When SnPbSi2Ge4 [I-4, no. 82] is calculated with DFT (r2SCAN), the computed electronic band gap is 0.17 eV.

We ran WC on Ba2LaRuO6 [R-3, no. 148] (at 5 gigapascals) and found that its computed electronic band gap is 0.20 eV.

When Ta3NbC4 [Pmm2] is calculated with DFT (r2SCAN), the computed electronic band gap is 0.00 eV.

We ran vdW-DF-C09 on MoCrS2Se2 [P3m1] (+2.4% biaxial strain in the (0001) plane) and found that its computed electronic band gap is 0.00 eV.

We ran DFT-PBEsol on Co3Ir [Pmm2, no. 25] ((001) in-plane biaxial strain of +3%, no out-of-plane cell relaxation) and found that its computed electronic band gap is 0.00 eV.

We ran r2SCANh on tetragonal PbTiO3 (under biaxial strain of -3% in the (001) plane) and found that its computed electronic band gap is 2.87 eV.

We ran DFT (LDA) on LiOH [P4/nmm, no. 129] and found that its computed electronic band gap is 4.16 eV.

When In2O3 [R3m] is calculated with WC, the computed electronic band gap is 0.39 eV. Measurements on In2O3 (Ia-3) find a band gap of 2.8 eV (indirect).